First-principles data

DFT (LDA) run on Al4NP2As in Pmm2, +1% uniaxial strain along [001] finished: strain energy per atom = 0.382 meV per atom, σ_uniaxial (tensile > 0) = 0.755 GPa
PET-MAD-S 1.6 (machine-learned potential) run on MgZnO2 in P4/mmm, +1.5% uniaxial strain along [110] finished: strain energy per atom = 1.293 meV per atom, σ_uniaxial (tensile > 0) = 2.822 GPa
PET-OMAD-S (machine-learned potential) run on LuMgNO in P4/mmm, (110)-plane biaxial strain: +1% finished: strain energy per atom = 2.596 meV per atom, mean in-plane normal stress in the tension-positive convention = 3.423 GPa
PET-OMAD-S+D3(BJ) (machine-learned potential) run on scrutinyite (lead dioxide), under uniaxial strain of +1% in the [100] direction finished: strain energy per atom = 0.375 meV per atom, σ_uniaxial (tensile > 0) = 0.920 GPa
DFT (LDA) run on ordered CsO4I0.5Br0.5 in I-4m2, (001)-plane biaxial strain: +1% finished: strain energy per atom = 0.557 meV per atom, mean in-plane normal stress in the tension-positive convention = 0.438 GPa
PET-OMat-S (machine-learned potential) run on zincblende silicon carbide, (111)-plane biaxial strain: +1.5% finished: strain energy per atom = 7.856 meV per atom, mean in-plane normal stress in the tension-positive convention = 7.796 GPa
DFT-PBEsol run on potassium thallium lead chloride (KTlPb2Cl6) in R3, +3% (10-10) biaxial strain, out-of-plane dimension fixed finished: strain energy per atom = 7.935 meV per atom, mean in-plane normal stress in the tension-positive convention = 1.189 GPa
AM05 run on La-Ga compound La3Ga2 in I4/mmm, (001)-plane biaxial strain: +3% (remark: doubtful) finished: strain energy per atom = 7.094 meV per atom
SevenNet-0 (machine-learned potential) run on V2CGe MAX phase, under +3.38% shear between [1-100] and [11-20] finished: strain energy per atom = 1.548 meV per atom, shear stress component = 1.237 GPa
PET-OMAD-S+D3(BJ) (machine-learned potential) run on ordered BaS0.25Se0.75 in Cmmm, (100)-plane biaxial strain: +2.4% finished: strain energy per atom = 8.778 meV per atom, mean in-plane normal stress in the tension-positive convention = 1.727 GPa
PET-MAD-S 1.6 (machine-learned potential) run on silver thiophosphate in Pmn2_1, (100)-plane biaxial strain: +1% finished: strain energy per atom = 1.081 meV per atom, mean in-plane normal stress in the tension-positive convention = 0.804 GPa
MACE-MPA-0 (machine-learned potential) run on ThCr2Si2-type SrCo2Si2, (001)-plane biaxial strain: +0.5% finished: strain energy per atom = 0.328 meV per atom, mean in-plane normal stress in the tension-positive convention = 0.634 GPa